Calculated properties

| crystal | symmetry | functional | remark | result |
|---|---|---|---|---|
| Cs3SeO4F | P-43m | GGA-PBEsol | doubtful | hole effective mass (harmonic mean over directions) 2.428 m_e |
| AlMg$_2$NO$_2$ | Cmc2$_1$ | r²SCAN | doubtful | hole effective mass (harmonic mean over directions) 4.604 m_e |
| AlGa$_4$P$_5$ | R3m | r2SCAN+rVV10 | - | hole effective mass (harmonic mean over directions) 0.250 m_e |
| PdCs$_2$Se$_2$ | Immm | GGA-PBEsol | - | hole effective mass (harmonic mean over directions) 1.029 m_e; VRH shear modulus G 11.02 GPa; Young's modulus (Voigt–Reuss–Hill average) 29.32 GPa; Poisson's ratio ν$_H$ in the Hill approximation 0.331; longitudinal acoustic velocity (polycrystalline average) 2.781 km s⁻¹ |